DFT results

Ni4SeO3 in I-42m was studied in PET-MAD-S 1.6 (machine-learned potential), where its shear modulus (Hill average) equals 35.38 GPa, its Young's modulus (Hill average) equals 99.30 GPa, its highest zone-centre vibration of the computed cell equals 651.4 cm⁻¹, its energy of mixing from NiO and NiSe in the P42/mmc structure equals 218.9 meV/atom, its Poisson's ratio (Hill average) equals 0.403 and its longitudinal speed of sound in a polycrystal equals 5.798 km/s.